With DD-r2SCANH, we obtain for Sm2Ta2O7Cl2 (C2/m, monoclinic) (remark: 4f levels left out) an excess of the least direct gap over the band gap by DD-r2SCANH of 0.05 eV.